compound	system	method	remark	¹⁷O quadrupolar coupling constant C_Q [MHz]
underdense amorphous InGaZnO4 of density 5.24 g/cm³	O atom (bonded to 2 In and 1 Ga at 1.87 to 2.13 Å), defect-free, quenched sample 2	HSE06 on r2SCAN geometries	such values missed their lab check; a learned potential made the glass	5.59